## HfZrO4 (space group P21), interstitial Si, an ordered alloy
DFT-HSE06 results
remark: the guest may have taken a host atom's site
distance between Si and its nearest neighbor Zr in the -4 charge state: 2.43 angstrom

## t-zirconium oxide, Si_O
DFT-HSE06 results
remark: this charge state isn't settled
distance between Si and its nearest neighbor Zr in the -4 charge state: 2.42 angstrom
off-center displacement of Si (charge state -4): 0.69 angstrom